First-principles data

Task: estimate the vdW-DF2 result for In3Ga5Sb5As3 (Pmm2) (+1.5% biaxial strain in the (100) plane).
Answer: ΔE vs. the undeformed cell 3.266 meV/atom and average in-plane stress (tensile positive) 1.051 GPa